cubic TaCo4Au (F-43m, No. 216) by DFT (r2SCAN) → λ_dip (reflectance) 480 nm, dip reflectance 54 %